{"formula": "Zr2ZnPd8Ag", "sg": "Cm", "case": "close pair", "xc": "DFT-PBEsol", "remark": "doubtful: the result may have an error that comes from the set-up or the analysis", "pair interaction energy (negative = attractive) [eV]": -0.160}
{"formula": "Cu2As2ClF9", "sg": "#1", "case": "close pair", "xc": "LDA+U", "remark": "not the ground state; doubtful: it includes the strain energy of another functional's geometry", "pair interaction energy (negative = attractive) [eV]": -0.046}
{"formula": "Rh8Al7Sb", "sg": "#227", "case": "far pair", "xc": "PET-OMat-S (machine-learned potential)", "pair interaction energy (negative = attractive) [eV]": -0.173}
{"formula": "InAg8Te6", "sg": "#1", "case": "middle pair", "xc": "PET-OMAD-S (machine-learned potential)", "remark": "doubtful: the cells may differ in a second way, such as a distortion that only some of them made, so their differences needn't come from the stated change", "pair interaction energy (negative = attractive) [eV]": -0.330}
{"formula": "K3Na3Pt3SbTe5", "sg": "#8", "case": "close pair", "xc": "hybrid DFT (HSE06)", "remark": "doubtful: the reference from which the result counts may be unsound", "pair interaction energy (negative = attractive) [eV]": -0.258}
{"formula": "La3NiInSbS6", "sg": "#1", "case": "close pair", "xc": "r2SCAN+rVV10", "remark": "not the ground state; doubtful: the reference from which the result counts may be unsound", "pair interaction energy (negative = attractive) [eV]": -2.578}
{"formula": "Sc7TaPt2Pd4Zn2", "sg": "#8", "case": "close pair", "xc": "hybrid DFT (HSE06)", "remark": "doubtful: it includes the strain energy of another functional's geometry", "pair interaction energy (negative = attractive) [eV]": -0.159}
{"formula": "Sn6Ge14As", "sg": "P1", "case": "far pair", "xc": "GFN1-xTB (tight binding)", "pair interaction energy (negative = attractive) [eV]": 0.141}
{"formula": "Al7SiP6As2", "sg": "#44", "case": "far pair", "xc": "hybrid DFT (HSE06)", "remark": "doubtful: it includes the strain energy of another functional's geometry", "pair interaction energy (negative = attractive) [eV]": -0.162}
{"formula": "Ta5CdSe12", "sg": "#157", "case": "far pair", "xc": "PET-MAD-S 1.6 (machine-learned potential)", "remark": "doubtful: it includes the strain energy of another functional's geometry", "pair interaction energy (negative = attractive) [eV]": -0.295}
{"formula": "La2Nb25C27", "sg": "I4/mmm", "case": "middle pair", "xc": "r2SCAN+D3(BJ)-ATM+SOC", "remark": "doubtful: it includes the strain energy of another functional's geometry", "pair interaction energy (negative = attractive) [eV]": 0.686}
{"formula": "Sr4Sn2PO7", "sg": "#35", "case": "far pair", "xc": "DFT-PBEsol", "remark": "doubtful", "pair interaction energy (negative = attractive) [eV]": -0.876}
{"formula": "Ca5LaAg4Ga2", "sg": "#107", "case": "far pair", "xc": "DFT (r2SCAN)", "remark": "doubtful", "pair interaction energy (negative = attractive) [eV]": -0.273}
{"formula": "Mg6W3O14N", "sg": "#8", "case": "close pair", "xc": "DFT (r2SCAN)", "remark": "doubtful: two programs disagree under PBEsol", "pair interaction energy (negative = attractive) [eV]": -2.309}
{"formula": "Ir8Al7Co", "sg": "Cmmm", "case": "middle pair", "xc": "CHGNet 0.3.0 (machine-learned potential)", "pair interaction energy (negative = attractive) [eV]": 0.084}
{"formula": "Mg2Zn5CdSe8", "sg": "#119", "case": "far pair", "xc": "DFT (r2SCAN)", "pair interaction energy (negative = attractive) [eV]": -0.033}
{"formula": "Ta4BiS7", "sg": "#8", "case": "middle pair", "xc": "rVV10", "remark": "doubtful: the reference from which the result counts may be unsound", "pair interaction energy (negative = attractive) [eV]": 0.095}
{"formula": "HfTi7Zn4N4", "sg": "#164", "case": "middle pair", "xc": "hybrid DFT (HSE06)", "remark": "doubtful: it includes the strain energy of another functional's geometry", "pair interaction energy (negative = attractive) [eV]": -0.023}
{"formula": "MoW5S3Te9", "sg": "#143", "case": "close pair", "xc": "B3LYP", "remark": "doubtful: it includes the strain energy of another functional's geometry", "pair interaction energy (negative = attractive) [eV]": 0.009}
{"formula": "Ag9PdCu6", "sg": "C2/m", "case": "far pair", "xc": "EAM (force field)", "pair interaction energy (negative = attractive) [eV]": -0.005}
{"formula": "Cs3Y3Zn3BiSe8", "sg": "Cmcm", "case": "far pair", "xc": "DFT-PBEsol", "remark": "doubtful: the cell, or its vacuum, may be too small for this result", "pair interaction energy (negative = attractive) [eV]": -0.346}
{"formula": "ZnIn5As5Sb", "sg": "#42", "case": "middle pair", "xc": "MACE-MPA-0 (machine-learned potential)", "pair interaction energy (negative = attractive) [eV]": 0.249}
{"formula": "Cs6Tl3Ti3Br16Cl2", "sg": "#8", "case": "close pair", "xc": "DFT (r2SCAN)", "remark": "doubtful: the cells may be in different spin or electronic states, so their differences needn't come from the stated change", "pair interaction energy (negative = attractive) [eV]": 0.095}
{"formula": "Cd3Zn13Au2Se12Te6", "sg": "#1", "case": "far pair", "xc": "N12", "remark": "doubtful: it includes the strain energy of another functional's geometry", "pair interaction energy (negative = attractive) [eV]": 0.010}